- rhombohedral ZrHf2N2 in R-3m: r²SCAN superconducting energy gap 0.018 meV, λ_L 66 nm, ξ 4400 nm, γ (with electron-phonon mass enhancement) 4.1 mJ/(K² mol of formula units), electronic density of states N(E_F) for both spin directions 0.26 per eV per atom, Drude plasma frequency 3.5 eV